{"formula": "CoZr3Si3", "sg": "Cmcm, no. 63", "xc": "r²SCAN", "E_f [eV per atom]": -0.9}
{"formula": "Mg12O11", "sg": "P4/mmm, no. 123", "xc": "r²SCAN", "magnetic moment [Bohr magnetons per atom]": 0.0}
{"formula": "SrPt3O6", "sg": "Immm", "xc": "r²SCAN", "compression modulus [GPa]": 189}
{"formula": "MoSi2-type AlAu2", "xc": "GGA-PBEsol", "calculated density [g/cc]": 14.44, "formation energy ΔEcp relative to the most competing phases [meV atom⁻¹]": 9, "total DOS at the Fermi energy [per eV per atom]": 0.24}
{"formula": "Pd2CdTe6", "sg": "R-3, no. 148", "xc": "r2SCAN+rVV10", "magnetic moment [Bohr magnetons per atom]": 0.0}
{"formula": "Sc2O", "sg": "P-3m1, no. 164", "xc": "r2SCAN+rVV10", "maximum atomic magnetic moment μ_max [μ_B]": 0.26, "spontaneous magnetization [T]": 0.00, "absolute DOS spin polarization at EF [%]": 0.00, "min(E_non-FM) − EFM [meV per magnetic atom]": -41}
{"formula": "Cu2YLaO2Se2", "sg": "Pmma, no. 51", "case": "(001) facet, slab: large", "xc": "the study of adsorption in HSE06+D4 (starting from r2SCAN's structures)", "HSE06-D4 adsorption energy of CO [eV]": -0.83}
{"formula": "Al3GaAs4", "sg": "P6_3mc, no. 186", "case": "Ge atom occupying an As lattice site (Ge(As))", "xc": "the study of a defect (r2SCAN, along one configuration coordinate)", "acceptor emission bandwidth at RT [eV]": 0.19, "HR factor of the defect": 3.0}
{"formula": "Ni8Sr3CsGe2As6", "sg": "P4/mmm, no. 123", "xc": "r²SCAN", "compression modulus [GPa]": 59}
{"formula": "Al3Ga2Sb5", "sg": "Imm2, no. 44", "case": "(100) facet", "xc": "r2SCAN+rVV10", "surface formation energy [J/m2]": 0.7}
{"formula": "BaLa2O4", "sg": "P21/m", "xc": "r²SCAN", "E_f [eV per atom]": -3.3}
{"formula": "NiSc3O6", "sg": "P-1", "case": "neutral O vacancy", "xc": "r²SCAN", "ΔM_tot per vacancy [μ_B]": 2}
{"formula": "NbRu2Ge", "sg": "I4/mmm, no. 139", "case": "(213) facet", "xc": "r²SCAN", "vacuum work function [eV]": 4.4}
{"formula": "Mg2ZnBN3", "sg": "P63/mmc", "xc": "r²SCAN", "compression modulus [GPa]": 119}
{"formula": "InNi2Hf2Sb", "sg": "I-42d, no. 122", "xc": "r²SCAN", "V/N [Å^3/atom]": 19}
{"formula": "Sn2TeSe", "sg": "R3m, no. 160", "xc": "HSE", "calculated smallest direct band-gap energy Eg,dir [eV]": 0.24}
{"formula": "Nb2Hg2O7", "sg": "Ima2, no. 46", "case": "(112) facet", "xc": "r²SCAN", "surface formation energy [J/m2]": 0.9}
{"formula": "Ta2N3", "sg": "P-4m2, no. 115", "xc": "r2SCAN-L", "magnetic moment [Bohr magnetons per atom]": 0.0}
{"formula": "Tb2S3", "sg": "Pnma", "xc": "r²SCAN", "V/N [Å^3/atom]": 22}
{"formula": "Mg4CuO5", "sg": "Pnnm, no. 58", "xc": "r2SCAN+U", "calculated density [g/cc]": 4.27, "formation energy ΔEcp relative to the most competing phases [meV atom⁻¹]": 27}
{"formula": "PbBaS2", "sg": "P2_1/c, no. 14", "xc": "r2SCAN+rVV10", "maximum eigenvalue of the hole effective-mass tensor [mₑ]": 0.57, "energy separation between the highest and second-highest valence bands at the VBM k-point [eV]": 0.10, "minimum splitting between the top two valence bands near the VBM [eV]": 0.00, "magnitude of the exchange splitting of the valence band edge [eV]": 0.00}
{"formula": "Al3RuNi5Te", "sg": "P4/nmm, no. 129", "xc": "HSE", "magnetic moment [Bohr magnetons per atom]": 0.1}
{"formula": "SnPt6Hf", "sg": "P4/mmm, no. 123", "xc": "r²SCAN", "remark": "+0.28 eV on another face", "E_ads(H) − E_ads(OH) (r²SCAN) [eV]": -0.66}
{"formula": "Ti3VReCoO", "sg": "I41md", "xc": "r²SCAN", "remark": "the magnetic order is undecided", "maximum atomic magnetic moment μ_max [μ_B]": 0.60, "spontaneous magnetization [T]": 0.11, "absolute DOS spin polarization at EF [%]": 9, "min(E_non-FM) − EFM [meV per magnetic atom]": 0.3}
{"formula": "Mg2Ba2As2S", "sg": "R-3m, no. 166", "xc": "HSE", "calculated smallest direct band-gap energy Eg,dir [eV]": 2.36}
{"formula": "Ni5O6", "sg": "C2/m, no. 12", "xc": "r2SCAN+U", "V/N [Å^3/atom]": 10}
{"formula": "Ir3Ru2B3", "sg": "P3m1, no. 156", "xc": "r²SCAN", "calculated density [g/cc]": 14.87, "formation energy ΔEcp relative to the most competing phases [meV atom⁻¹]": 76, "crystal binding energy relative to isolated atoms [eV per atom]": 6.73, "total DOS at the Fermi energy [per eV per atom]": 0.74}
{"formula": "RhNi2Mg3La3", "sg": "P-62m, no. 189", "xc": "r²SCAN", "compression modulus [GPa]": 61}
{"formula": "ReCu2O5", "sg": "P-1, no. 2", "xc": "r²SCAN", "compression modulus [GPa]": 33}
{"formula": "Pa3AsN4", "sg": "R-3m, no. 166", "xc": "r²SCAN", "calculated band gap Eg [eV]": 0.7}
{"formula": "La2MgPtO6", "sg": "P21/c", "xc": "HSE", "calculated smallest direct band-gap energy Eg,dir [eV]": 3.95, "calculated energy gap including spin-orbit interaction [eV]": 3.87}
{"formula": "MoRhYO6", "sg": "P2_1/c, no. 14", "xc": "HSE", "calculated smallest direct band-gap energy Eg,dir [eV]": 2.10}